First-principles data

Task: estimate the DFT (PBEsol) result for ordered Ga0.5Al0.5P0.25Sb0.75 (No. 25).
Answer: E_f -0.2 eV atom⁻¹

Q: What does MS-PBEl give for YLuCo4Ge4 (No. 65) (remark: doubtful: it includes the strain energy of another functional's geometry)?
A: The E_f is -0.6 eV atom⁻¹.

Q: What does DFT (PBEsol) give for K2CdSnS4 (No. 82)?
A: The E_f is -0.9 eV atom⁻¹.

Task: estimate the optB88-vdW result for NaZn2AlS4 (No. 121) (remark: doubtful: it includes the strain energy of another functional's geometry).
Answer: E_f -1.2 eV atom⁻¹